Al4C2Ge in #160, at 3 GPa; LDA; DOS at the Fermi level: 0.249 states/eV per atom
Cu2CoTi in #99, at 6 GPa; r2SCAN; DOS at the Fermi level: 0.431 states/eV per atom